orthorhombic Nb6Sn5 in Immm; RPBE (remark: −2.73 eV on another face); adsorption energy of H less that of OOH by RPBE: -3.96 eV